Computed values

Formula, System, Theory, Remark, Momentum-transfer cross section (at 100 eV) [Å²], Momentum-transfer cross section (at 300 eV) [Å²], Momentum-transfer cross section (at 1000 eV) [Å²], Momentum-transfer cross section (at 3000 eV) [Å²]
an isolated pair of neutral Sc and Co atoms, "lowest electronic state found, classical scattering by the repulsive part of the potential, by centre-of-mass energy", scalar-relativistic r2SCAN, not checked against measurements, 2.85, 1.79, 0.992, 0.496
single gas-phase pair of neutral Ga and Se atoms, "lowest-energy state found, classical scattering from the repulsive branch, as a function of c.m. collision energy", scalar-relativistic r2SCAN, not checked against measurements, 3.78, 2.38, 1.35, 0.694
an isolated pair of neutral Ne and W atoms, "lowest electronic state found, classical scattering by the repulsive part of the potential, by centre-of-mass energy", scalar-relativistic ωB97M-V, not checked against measurements, 3.30, 1.95, 1.03, 0.514
an isolated pair of neutral Mg atoms, "lowest electronic state found, classical scattering by the repulsive part of the potential, by centre-of-mass energy", scalar-relativistic PBE0, not checked against measurements, 2.39, 1.33, 0.533, 0.212
single gas-phase pair of neutral Te and Lu atoms, "lowest-energy state found, classical scattering from the repulsive branch, as a function of c.m. collision energy", scalar-relativistic PBE0, not checked against measurements, 5.69, 3.62, 2.05, 1.15
single gas-phase pair of neutral Cr and Co atoms, "lowest-energy state found, classical scattering from the repulsive branch, as a function of c.m. collision energy", scalar-relativistic PBE0, not checked against measurements, 2.90, 1.83, 1.01, 0.530
single gas-phase pair of neutral Mn and Re atoms, "lowest-energy state found, classical scattering from the repulsive branch, as a function of c.m. collision energy", scalar-relativistic LDA, not checked against measurements, 3.82, 2.58, 1.53, 0.847
an isolated pair of neutral Si and Br atoms, "lowest electronic state found, classical scattering by the repulsive part of the potential, by centre-of-mass energy", scalar-relativistic CCSD(T), not checked against measurements, 3.68, 2.06, 1.02, 0.470
single gas-phase pair of neutral Ca and Ru atoms, "lowest-energy state found, classical scattering from the repulsive branch, as a function of c.m. collision energy", scalar-relativistic ωB97M-V, not checked against measurements, 3.75, 2.39, 1.32, 0.655
an isolated pair of neutral B and Sc atoms, "lowest electronic state found, classical scattering by the repulsive part of the potential, by centre-of-mass energy", scalar-relativistic MP2, not checked against measurements, 1.88, 1.02, 0.414, 0.159
single gas-phase pair of neutral F and Zn atoms, "lowest-energy state found, classical scattering from the repulsive branch, as a function of c.m. collision energy", scalar-relativistic MP2, not checked against measurements, 2.44, 1.40, 0.666, 0.306
single gas-phase pair of neutral H and Rb atoms, "lowest-energy state found, classical scattering from the repulsive branch, as a function of c.m. collision energy", scalar-relativistic MP2, "not checked against measurements; less sure, as one determinant describes the pair poorly", 1.08, 0.457, 0.151, 0.0479
an isolated pair of neutral C and V atoms, "lowest electronic state found, classical scattering by the repulsive part of the potential, by centre-of-mass energy", scalar-relativistic r2SCAN, not checked against measurements, 1.85, 1.08, 0.479, 0.191
an isolated pair of neutral Si and Y atoms, "lowest electronic state found, classical scattering by the repulsive part of the potential, by centre-of-mass energy", scalar-relativistic LDA, not checked against measurements, 3.88, 2.25, 1.07, 0.503
single gas-phase pair of neutral P and Kr atoms, "lowest-energy state found, classical scattering from the repulsive branch, as a function of c.m. collision energy", scalar-relativistic LDA, not checked against measurements, 3.90, 2.22, 1.07, 0.500
an isolated pair of neutral As and Ag atoms, "lowest electronic state found, classical scattering by the repulsive part of the potential, by centre-of-mass energy", scalar-relativistic r2SCAN, not checked against measurements, 4.46, 2.91, 1.60, 0.841